With PBE+U, we obtain for Li2Mn3GaO8 (space group P2/c) a total magnetic moment per atom of 0.71 μB/atom. With LDA, we obtain for an atomically thin sheet of SnSSe a VBM depth below vacuum of 6.28 eV.